Compound  Space group  Method  Incompressibility [GPa]
Pd2Ni2SiGe3  Pm  SevenNet-l3i5 (machine-learned potential)  132
HfPtSe4  P2/m  PET-OMat-S+D3(BJ) (machine-learned potential)  26